DFT results

Task: estimate the r2SCAN+rVV10 result for Br6 Cs2 Ge1 Mg1 (space group #186).
Answer: volume 33 Å³ per atom